crystal; case; functional; remark; log10 of the uptake rate ratio of Mo(110) to Si3N4 at 150 °C; log10 of the uptake rate ratio of Mo(110) to Si3N4 at 250 °C; log10 of the uptake rate ratio of Mo(110) to Si3N4 at 350 °C
bare Mo(110) versus amorphous Si3N4 with 4.3 NH2 and 4.3 NH per nm²; "initial uptake of bis(ethylbenzene)molybdenum after the inhibitor 3-hexyne (100 Pa; a layer with a one-molecule gap in each cell wherever it stays), precursor at 10 Pa"; transition-state theory on rev-vdW-DF2//r2SCAN+rVV10 (no better than guessing on published processes); "this method missed its lab check on sticking probabilities; first steps on ideal surfaces, not a film's selectivity; one patch of a glass that a learned potential made; the slab has a lower form; this approach missed its lab check on selectivity; uptake on Mo(110) is rough; uptake on Si3N4 is rough"; 14.9; 12.2; 10.4